First-principles data

ErCo(CN)6 [P63/mmc] | DFT (r2SCAN) | average self-force constant of Er: 265 N/m | average self-force constant of Co: 616 N/m | average self-force constant of C: 761 N/m | average self-force constant of N: 675 N/m
Sr2GeSe2S2 [P21/m] | r2SCAN+rVV10 | average self-force constant of Sr: 62 N/m | average self-force constant of Ge: 257 N/m | average self-force constant of Se: 91 N/m | average self-force constant of S: 129 N/m